Computed values

Formula, Space group, Method, Result
CrTa7N8, P-3m1, DFT (PBEsol), E_form -1.08 eV atom⁻¹
W4CoNi, R-3m, DFT (r2SCAN), DOS near EF (about ±0.2 eV) 0.823 states/eV per atom; electron spin polarization in an energy window around EF 4.88 %; largest single-site spin moment (m_max) 1.265 μ_B